Computed values

Formula & Case & Method & Remark & ΔE$_{diss}$(0 K) [eV] \\
\hline
gas-phase dissociation GaMe2(O2CH) → GaMe(O2CH) + CH3 & - & CCSD(T)//ωB97X-D3(BJ) & not checked against measurements & 3.38 \\
gas-phase dissociation SiMe(OEt) → Si(OEt) + CH3 & - & CCSD(T)//ωB97X-D3(BJ) & not checked against measurements & 3.14 \\
gas-phase dissociation FeCpCl → FeCp + Cl & - & PBE0-D3(BJ)//ωB97X-D3(BJ) & not checked against measurements; a ground state's spin is unsure & 4.73 \\
vapor-phase elimination of atomic Cl from RuCl$_{2}$ to give RuCl & - & B2GP-PLYP-D3(BJ)//ωB97X-D3(BJ) & not checked against measurements & 3.91 \\
the gas-phase dissociation SiClBr2I → SiClBrI + Br & - & r²SCAN-D4//ωB97X-D3(BJ) & not checked against measurements & 3.64 \\
gas-phase dissociation Hf(OMe) → Hf + OCH3 & - & CCSD(T)//ωB97X-D3(BJ) & not checked against measurements; an atom's spin-orbit lowering may be too small & 5.33 \\
the gas-phase dissociation W(CO)4(NCMe) → W(CO)4 + MeCN & NCMe: acetonitrile & B2GP-PLYP-D3(BJ)//ωB97X-D3(BJ) & not checked against measurements & 1.72 \\
vapor-phase elimination of atomic O from Mo(O)HCl to give MoHCl & - & ωB97M-V//ωB97X-D3(BJ) & not checked against measurements & 6.52 \\
vapor-phase elimination of atomic Br from SeOBr$_{2}$ to give SeOBr & - & ωB97M-V//ωB97X-D3(BJ) & not checked against measurements & 1.53 \\
gas-phase dissociation CoCp(C2H4)2 → CoCp(C2H4) + C2H4 & - & B2GP-PLYP-D3(BJ)//ωB97X-D3(BJ) & not checked against measurements; the double hybrid and the other functionals disagree; spin-contaminated & 2.11 \\
the gas-phase dissociation n-C3F7I → CF2ICF2 + CF3 & parent molecule: heptafluoro-1-iodopropane & PBE0-D3(BJ)//ωB97X-D3(BJ) & not checked against measurements & 3.56 \\
vapor-phase elimination of atomic F from CFCl$_{2}$ to give CCl$_{2}$ & - & ωB97M-V//ωB97X-D3(BJ) & not checked against measurements & 4.15 \\
reaction SnBr(g) → Sn(g) + Br(g) & - & B2GP-PLYP-D3(BJ)//ωB97X-D3(BJ) & not checked against measurements; an atom's spin-orbit lowering may be too small & 3.38 \\
the gas-phase dissociation BiCl3 → BiCl2 + Cl & - & ωB97M-V//ωB97X-D3(BJ) & not checked against measurements & 3.05 \\
Pb(OH) → Pb + OH (gas phase) & - & CCSD(T)//ωB97X-D3(BJ) & not checked against measurements; an atom's spin-orbit lowering may be too small & 2.86 \\
the gas-phase dissociation SiFBrI → SiBrI + F & - & B2GP-PLYP-D3(BJ)//ωB97X-D3(BJ) & not checked against measurements & 4.68 \\